First-principles data

ωB97X-D3(BJ) run on gaseous SbCl2(SMe)⁺, doublet, cation of: dichloro(methanethiolato)antimony finished: Hirshfeld spin population on the methanethiolato ligand = 0.95